Within r2SCAN+rVV10, a C atom (bonded to 3 H and C; C-C 1.54 Å) of intact adsorbed Ta(NtBu)(NEt2)3 on bare, unpassivated (0001) surface of the α polymorph of Al2O3 (at a coverage of 0.73/nm²) (remark: partly dissociated, with a bond stretched by over 18%) is found to have a shortest bond length C-H of 1.09 Å, a longest bond length C-H of 1.11 Å and a height above the adsorbate-free surface's top heavy atom of 2.6 Å.